First-principles data

We ran RPBE//rev-vdW-DF2 on the elementary step CH3CH(CH3)OH(ads) → CH3CH(CH2)OH(ads) + H(ads) on Mo(110) at a toluene precoverage of 1.1 nm⁻² (1.75 nm² cell) (remark: any barrier to entering the layer is left out) and found that its ETS − E(gas-phase reactant) is 0.96 eV.
We ran r²SCAN+rVV10 on the reaction GeCl4(g) → GeCl3* + Cl* (dissociative adsorption; GeCl3 goes to the Ge atom and Cl to the Sn atom) at the two atoms of one dimer (bare Ge and bare Sn) on 2×1-reconstructed Ge(001), otherwise H-terminated (2.56 nm² cell) and found that its zero-point energy correction to the adsorption energy before reaction is 0.01 eV.
We ran r2SCAN on an O atom (bonded to 1 In, 1 Ga and 2 Zn; 3.33 Å from the defect) at an O vacancy (charge 0; the missing O was bonded to 1 In, 1 Ga and 1 Zn; nearest metals In at 2.3 Å, Zn at 2.3 Å, Ga at 2.6 Å, Ga at 2.6 Å and Zn at 3.2 Å) in In-Ga-Zn oxide (amorphous, 1:4:1 metal atomic ratio) (remark: such values missed their lab check; a learned potential made the glass; it may ionize in a larger cell; includes a lasting rearrangement of the glass) and found that its ¹⁷O quadrupole coupling C_Q (eQV_zz/h) is 2.37 MHz and its quadrupolar asymmetry is 0.25.
When N on P's site next to P on In's site in zinc-blende InP (space group F-43m) (charge +1, spin 1/2, about C3v symmetry, nucleus: In with 4 P at 2.54 to 2.61 Å, 7.05 Å from the atom with the most spin, mean of 3 alike) is calculated with DD-PBE0 on HSE06 geometries (remark: this charge is never the stable one; the isotropic part lacks core polarization), the isotropic hyperfine coupling constant a_iso for ¹¹⁵In is 16.8 MHz and the ¹¹⁵In anisotropic HF coupling A_aniso (A∥ = A_iso + 2A_aniso) is 2.39 MHz.
We ran PBEsol ΔSCF on r²SCAN+rVV10 geometries on a Co atom (in a molecule with no bond to the surface; bonded to 5 C and Co; one of 2 alike) of intact adsorbed dicobalt hexacarbonyl tert-butylacetylene on SiO2(101) (α-cristobalite, single SiOH: 4.9 nm⁻²) (coverage 0.61 per nm²) (remark: its lab check passed, but had no case like this; its calibration, in a metal, may not carry over; less sure for a transition metal in a compound) and found that its EB(Co 2p3/2) (adsorbate-free surface E_vac = 0, calibrated to one experimental line) is 786.48 eV.
We ran PBEsol on the band of the C-C stretch of CH3 bonded to C (mixed with the rock of CH3 bonded to C; bend of CH bonded to two C and Ru; one mode per cell) at the reacting site after the step Ru(EtCp)2 → C14H17Ru* + H* (Ru(EtCp)2 dissociates at a C-H bond of an ethyl's CH3) on O/Ir(111) at θ = 1/4 ML, fcc hollow sites, (2×2) (1.0 nm² cell) (remark: not checked against measurements; the product may have lower forms) and found that its integrated IR absorption intensity per cell, polarised along the surface normal is 0.0 km/mol.
We ran r²SCAN ΔSCF on r²SCAN+rVV10 geometries on a surface N atom (bonded to H and Si, and to C of the adsorbate; donating an H bond to N; 0.6 Å below the adsorbate-free surface's top heavy atom) beside reacted 2,2,6,6-tetramethyl-3,5-heptanedione (enol) (inserted into a surface Si-N bond) on amorphous Si3N4 slab terminated by NH2 (4.3 nm⁻²) and NH (4.3 nm⁻²) (coverage 0.43 per nm²) (remark: its lab check passed, but had no case like this; one small patch, and a learned potential made the glass; the surface is metastable, as it has a lower form; other products may be lower) and found that its EB(N 1s) (adsorbate-free surface E_vac = 0, calibrated to one experimental line) is 401.59 eV, its N 1s binding energy shift relative to the substrate peak is 0.57 eV, its initial-state N 1s chemical shift referenced to the substrate signal is 0.27 eV and its final-state relaxation term in BE(N 1s) − BE(substrate N 1s) is 0.30 eV.
When the reaction Ni(PEt3)* + PEt3(g) → Ni(PEt3)2* at the added Ni atom (originally bonded to 4 Cl) on NiCl2(10-14) surface with one added formula unit of NiCl2 (1.44 nm² cell) is calculated with rev-vdW-DF2//r²SCAN+rVV10 (remark: not checked against measurements; another spin state is close in energy), the reaction energy of the ligand uptake step is -1.91 eV.
We ran HSE06 on Cu at the Bi position (Cu_Bi) in rhombohedral Bi2Se3 and found that its shortest Cu–Se separation, defect charge -2 is 2.40 Å and its copper displacement from the lattice site in the -2 charge state is 1.11 Å.
When CH2OH on PF3-precovered Ru(0001) (2.9 PF3/nm²) (1.02 nm² cell) is calculated with rev-vdW-DF2, the net adsorbate charge (Bader partitioning of the electron density) is -0.19 e, the work function change upon adsorption, ΔΦ is -0.33 eV and the highest-frequency harmonic mode of the adsorbate is 3540 cm^-1.
When Sc_Si at the C-core Lomer edge dislocation in SiC (space group F-43m) (Burgers vector 1/2⟨110⟩, line along ⟨110⟩, glide plane (001), core structure: 5/7 ring, one defect per 12.3 Å of line) is calculated with r2SCAN (remark: not checked against measurements; the crystal between the cell's cores is strongly sheared), the ε(0/-1) − E_VBM in the bulk is 0.31 eV.
When ZnO (P63mc) with La on 1.39% of the Zn sites (5.9×10²⁰ cm⁻³) (periodic array of neutral dopants, at the undoped r2SCAN lattice, no spin-orbit coupling) is calculated with LAK on r²SCAN geometries (remark: the same calculation in HSE06 missed its lab check), the shift of the absorption onset to higher energy on filling the rigid bands of the undoped host with as many electrons is 0.923 eV, the optical mass for the same number of electrons added to the frozen bands of the undoped host is 0.398 m₀ and the unscreened Drude plasma frequency of the pure host with equivalent rigid-band electron doping is 1.43 eV.
We ran DD-PBE0 on HSE06 geometries on the Mg–Mg complex (Mg_Al–Mg_Al) in α-Al2O3 (space group R-3c) (charge +1, spin 3/2, about C1 symmetry, nucleus: Mg with 6 O at 1.90 to 2.28 Å, part of the defect, 2.01 Å from the atom with the most spin) (remark: the ground state is unsure) and found that its ²⁵Mg quadrupolar coupling constant CQ is -8.58 MHz and its Voronoi spin population of the atom is 0.003 electrons.
We ran r2SCAN on the Be–vacancy complex (Be_Ga–v_Ga) in wurtzite GaN (net spin 2 μB at charge +2 and 1 μB at charge +1) (remark: the same atoms are lower as another defect; from an extrapolated curve; such barriers missed their lab check, and real ones can be far lower) and found that its Marcus electron-capture barrier, q = +2 is 1.25 eV, its classical barrier for hole capture at charge state +1 (configuration-coordinate diagram) is 0.12 eV and its Eb (Marcus), hole capture, q = +1 is 0.12 eV.
We ran rev-vdW-DF2 on r²SCAN+rVV10 geometries on the reaction Ge-Se + HCl → Ge-Cl + H-Se of one molecule with one Ge-Se bond in a-GeSe (at one 2.43 Å bond picked as typical, with the attacked Ge bonded to 2 Se and 1 Ge, and the leaving Se to 2 Ge at an angle of 104° to the bond) (remark: barely checked against measurements; a learned potential made the glass; probably about 0.2 eV too low, to judge by coupled cluster on molecules; the attacked bond doesn't fully break) and found that its TS energy (relative to the isolated molecule and bare glass) is 0.84 eV and its activation barrier ΔE‡ referenced to the molecule's most stable precursor state at the bond is 0.59 eV.
When an ordinary O atom close to the interface between GeO2 and the underlying Ge(001) (0.6 Å into the amorphous GeO2 from interface 1, total charge +1, reaction: H in a bond of the channel → H on the interface's O) is calculated with HSE06 + transition-state theory with a kT/h prefactor (remark: one path at one site in one model; an end point may not be fully relaxed; more than one step, with one saddle converged; the path dips below its start; the reactants have a lower arrangement; not checked against measurements), the log10 of the ZPE-corrected forward rate constant in s⁻¹ at 125 °C is 4.5 and the log10 of the ZPE-corrected forward rate constant in s⁻¹ at 400 °C is 8.1.
When the vacancy–vacancy complex (v_Al–v_N) in wurtzite AlN (net spin 1 μB at charge +3 and 0 μB at charge +2, in a metastable form at charge +2) is calculated with HSE06 (remark: the spin is unsure; may be a broken-symmetry spin state; the carrier changes its orbital on the way; such barriers missed their lab check, and real ones can be far lower), the classical barrier for hole capture at charge state +2 (configuration-coordinate diagram) is 0.03 eV and the Eb (Marcus), hole capture, q = +2 is 0.02 eV.
When AlH2(N(CH3)2) adsorbed on Al/Cu-terminated η2-CuAl(001) (axes b < c < a) is calculated with detailed balance with unit sticking on optB88-vdW//rev-vdW-DF2 (remark: the same calculation in rev-vdW-DF2 missed its lab check on binding energies), the log10 of the rate constant for desorption in s⁻¹ at 200 °C is -8.9, the log10 of the rate constant for desorption in s⁻¹ at 300 °C is -4.2 and the log10 of the rate constant for desorption in s⁻¹ at 400 °C is -0.9.
When Rh at the Mg position (Rh_Mg) in rock salt MgO (charge 0, spin 1/2, about D4h symmetry, nucleus: Mg with 6 O at 2.09 to 2.10 Å, 4.22 Å from the atom with the most spin, mean of 4 alike) is calculated with HSE06 (remark: the isotropic part lacks core polarization), the ²⁵Mg HFC principal component Aii (smallest in magnitude) is -0.63 MHz, the ²⁵Mg A-tensor eigenvalue ranked second by absolute value is -0.64 MHz and the magnesium-25 hyperfine interaction along the principal axis of strongest coupling is -0.93 MHz.
We ran r²SCAN molecular dynamics on one impact of a neutral 25 eV Ar atom on restructured clean monoclinic HfO2(001) slab (incident along the normal, on a line that passes 1.65 Å from O 0.1 Å below the top and 1.17 Å from O 1.7 Å below the top, slab at 0 K, at the moment of the greatest force on the projectile) (remark: one trajectory, not a mean) and found that its force on the bombarding species is 15.5 eV/Å, its nearest-neighbour projectile–O separation dNN is 1.82 Å and its projectile depth below the topmost host atom (negative if above) is 0.49 Å.
We ran r²SCAN+rVV10 on the reaction C2H2(g) → C2H2* (addition to dangling bonds; one C atom bonds to each site) at two neighbouring rebonded atoms at a step's foot (bare Si and bare Si) on clean, stepped (001) surface of silicon (2×1, SB steps, rebonded edge) (4.73 nm² cell) (remark: this method missed its lab check on barriers; a barrierless path may exist; a higher saddle may lie on the way; a lower path may exist; a structure isn't fully relaxed; the saddle may be that of another motion; the steps were kept buckled, though a level form with spins is lower in some methods) and found that its activation energy of the reverse reaction is 2.51 eV.
When an O atom (bonded to 2 In and 2 Ga; 3.25 Å from the defect) at an O vacancy (charge 0; the missing O was bonded to 1 In and 2 Ga; nearest metals In at 1.7 Å, Ga at 1.8 Å, Ga at 2.8 Å, Ga at 3.1 Å and In at 3.3 Å) in amorphous In-Ga oxide (In:Ga = 1:2) is calculated with r2SCAN (remark: not checked against measurements; a learned potential made the glass; includes a lasting rearrangement of the glass; with the core hole its sign may differ), the initial-state contribution to the O 1s binding energy shift from the average over O atoms in the defect-free film is -0.22 eV and the ΔEB(O 1s, initial state) with respect to the same site in the defect-free cell is -0.15 eV.
When bulk ZnO (P63mc) in which phosphorus occupies 6.25% of the zinc positions (impurity density 2.6×10²¹ cm⁻³) (periodic array of neutral dopants, at the undoped r2SCAN lattice, site symmetry m, no spin-orbit coupling) is calculated with HSE06 on r²SCAN geometries (remark: this method missed its lab check), the Drude effective mass in the c direction of the dopant-free host with the same number of electrons in rigid bands is 0.538 m₀ and the optical effective mass perpendicular to the c axis (undoped host, rigid bands, same electron concentration) is 0.557 m₀.
When Ti on Hf's site in HfZrO4 (space group Pc) (net spin 1 μB at charge +1 and 0 μB at charge 0) is calculated with DD-r²SCAN + one-dimensional multiphonon theory with HSE06 coupling (remark: the same atoms are lower as another defect; the host also self-traps holes; from an extrapolated curve; near or past the s-wave limit, so it only shows fast capture; such values missed their lab check badly, and real capture can be far faster), the direct non-radiative multiphonon capture cross-section for holes at 300 K, defect initially in charge state 0 is 3.1e-14 cm².